Computed values

film of P63/mmc Lu(0001) on P42/nmc ZrO2(101) / r2SCAN+rVV10 with HSE06 band edges (remark: this method failed a lab check: a barrier's change between two metals on one substrate) / Φ_Bn 0.99 eV / Φ_Bp 4.70 eV
Ta(110) on Li3PO4(010) / r2SCAN+rVV10 with HSE06 band edges / Φ_Bn 3.24 eV
YNi on 6H-SiC(000-1) / r2SCAN with HSE06 band edges (remark: this method failed its lab check) / Φ_Bn 1.45 eV / Φ_Bp 1.46 eV
film of P4/mmm CoPt(100) on P63/mmc BN(0001) / r2SCAN+rVV10 with HSE06 band edges (remark: this method failed a lab check: a barrier's change between two metals on one substrate) / Φ_Bn 2.29 eV / Φ_Bp 3.23 eV
film of P-3m1 ZrTe2(0001) on F-43m CdS(111)A / r2SCAN+rVV10 with HSE06 band edges (remark: this method failed a lab check: a barrier's change between two metals on one substrate) / Φ_Bn 1.67 eV / Φ_Bp 0.44 eV
NbIr in contact with AlGaN2(000-1) / r2SCAN with HSE06 band edges (remark: this method failed its lab check) / Φ_Bn 1.43 eV / Φ_Bp 2.76 eV
Si→Se substitution at the PtSi(110)/Si(111) junction interface, 1.3×10¹⁴ per cm² / r²SCAN (remark: an idealized interface; this method failed its lab check) / n-type SBH 0.33 eV / p-type SBH 0.44 eV
HfC in contact with AlGaAs2(001) / r2SCAN with HSE06 band edges (remark: this method failed a lab check: a barrier's change between two contacts on one III–V crystal; this method failed a lab check: a barrier's change between two nitrides or other such compounds on Si or Ge) / Φ_Bn 0.55 eV / Φ_Bp 1.19 eV
ErAu2 in contact with 3C-SiC(100) / r2SCAN with HSE06 band edges (remark: this method failed its lab check; 4f levels left out) / Φ_Bn 0.52 eV / Φ_Bp 1.71 eV
TiIr3 in contact with InP(100) / r2SCAN with HSE06 band edges (remark: this method failed its lab check) / Φ_Bn 0.44 eV / Φ_Bp 0.90 eV
Ag(001) on AlN(11−20) (wurtzite structure) / r2SCAN+rVV10 with HSE06 band edges / Φ_Bn 2.91 eV
Pt7Cu in contact with AlN(0001) / r2SCAN with HSE06 band edges (remark: this method failed its lab check) / Φ_Bn 3.48 eV / Φ_Bp 2.13 eV
Ir(111) on Hf-terminated SrHfO3(010) / r2SCAN+rVV10 with HSE06 band edges / Φ_Bn 3.07 eV
film of R-3m PtCoO2(01-12) on P21/c HfO2(11-1) / r2SCAN+rVV10 with HSE06 band edges (remark: this method failed a lab check: a barrier's change between two metals on one substrate) / Φ_Bn 2.61 eV / Φ_Bp 3.05 eV
Fd-3m ZrMo2(100) on P63mc ZnO(11-20) / r2SCAN+rVV10 with HSE06 band edges (remark: this method failed a lab check: a barrier's change between two metals on one substrate) / Φ_Bn -0.02 eV / Φ_Bp 2.54 eV
P6/mmm TaB2(10-11) on C2/m Gd3BiO3(001) / r2SCAN+rVV10 with HSE06 band edges (remark: this method failed a lab check: a barrier's change between two metals on one substrate; 4f levels left out) / Φ_Bn 0.84 eV / Φ_Bp -0.22 eV
YIn on ZnO(10-10) / r2SCAN with HSE06 band edges (remark: this method failed its lab check) / Φ_Bn -0.49 eV / Φ_Bp 2.99 eV
YSi on H-terminated diamond(110) / r2SCAN with HSE06 band edges (remark: this method failed its lab check) / Φ_Bn 4.91 eV / Φ_Bp 0.38 eV
Pd(111) on WO3(010) / r2SCAN+rVV10 with HSE06 band edges / Φ_Bn 0.13 eV
Zr2Pd in contact with AlGaAs2(110) / r2SCAN with HSE06 band edges (remark: this method failed its lab check) / Φ_Bn 0.59 eV / Φ_Bp 1.15 eV
TiC in contact with InGaP2(001) / r2SCAN with HSE06 band edges (remark: this method failed a lab check: a barrier's change between two contacts on one III–V crystal; this method failed a lab check: a barrier's change between two nitrides or other such compounds on Si or Ge) / Φ_Bn 0.61 eV / Φ_Bp 1.13 eV
Ir in contact with O-terminated diamond(100) / r2SCAN with HSE06 band edges (remark: this method failed its lab check) / Φ_Bn 2.79 eV / Φ_Bp 2.51 eV
VNi3 in contact with O-terminated diamond(111) / r2SCAN with HSE06 band edges (remark: this method failed its lab check) / Φ_Bn 3.39 eV / Φ_Bp 1.91 eV
film of P63/mmc PdTe(10-10) on Amm2 BaTiO3(010) / r2SCAN+rVV10 with HSE06 band edges (remark: this method failed a lab check: a barrier's change between two metals on one substrate) / Φ_Bn 1.93 eV / Φ_Bp 1.59 eV
film of P63/mmc Zn(0001) on P21/m V2O5(001) / r2SCAN+rVV10 with HSE06 band edges (remark: this method failed a lab check: a barrier's change between two metals on one substrate) / Φ_Bn 0.30 eV / Φ_Bp 2.54 eV
Pr0.9Hf0.1O1.55/InGaAs2 / r2SCAN with hybrid band edges (remark: a learned potential made the glass; this method failed its lab check; 4f levels left out) / electron injection barrier 2.492 eV / hole injection barrier 1.83 eV
Mo5Si3 in contact with Si(111), with B segregation / r2SCAN with HSE06 band edges (remark: this method failed its lab check) / Φ_Bn 0.62 eV / Φ_Bp 0.50 eV
HfSn in contact with InAlAs2(110) / r2SCAN with HSE06 band edges (remark: this method failed its lab check) / Φ_Bn 0.37 eV / Φ_Bp 0.99 eV
film of Cmcm CaAg(010) on I222 Ag2BaSnSe4(010) / r2SCAN+rVV10 with HSE06 band edges (remark: this method failed a lab check: a barrier's change between two metals on one substrate) / Φ_Bn 0.04 eV / Φ_Bp 0.84 eV
film of P63/mmc Ti3Al(0001) on P41212 SiO2(101) / r2SCAN+rVV10 with HSE06 band edges (remark: this method failed a lab check: a barrier's change between two metals on one substrate) / Φ_Bn 2.10 eV / Φ_Bp 5.46 eV
ErAu in contact with ZnSe(110) / r2SCAN with HSE06 band edges (remark: this method failed its lab check; 4f levels left out) / Φ_Bn 0.08 eV / Φ_Bp 2.21 eV
Ccce AuSn4(010) on Fm-3m NaI(100) / r2SCAN+rVV10 with HSE06 band edges (remark: this method failed a lab check: a barrier's change between two metals on one substrate) / Φ_Bn 2.15 eV / Φ_Bp 2.31 eV